Within r2SCAN, Al8Pt4IrNi (space group P2/m, No. 10) is found to have a mean distance from the Ni site to its 14 nearest neighbours of 2.747 Å.